CH3CHCH adsorbed on Si-terminated C54-TiSi2(111) / RPBE//rev-vdW-DF2 (remark: the same calculation in rev-vdW-DF2 missed its lab check) / formation energy w.r.t. CH₄(g) + H₂(g) 3.38 eV
H-terminated Si(110) (apart from the reaction site), band of the umbrella of GeH3 bonded to Si (one mode per cell) at the reacting site after the step GeH4(g) → GeH3* + H* (at two bonded surface atoms (bare Si and bare Si)), 1.3 nm² surface cell / r²SCAN+rVV10 (remark: the product may have lower forms) / harmonic frequency 785 cm-1 / vibrational wavenumber in the harmonic approximation with hydrogen exchanged for deuterium 563 cm-1